DFT results

- amorphous HfO2 surface at a coverage of 6.7 OH per nm², surface Hf atom (bonded to 6 O, and to N of the adsorbate; 3.2 Å below the adsorbate-free surface's top heavy atom) beside intact adsorbed imidazole, coverage 0.84 per nm²: r2SCAN ΔSCF on r2SCAN+rVV10 geometries (remark: its lab check passed, but had no case like this; one small patch, and a learned potential made the glass; its calibration, in a metal, may not carry over; less sure for a transition metal in a compound) Hf 4f7/2 binding energy (referenced to the vacuum level of the adsorbate-free surface, calibrated to one measured line) 20.78 eV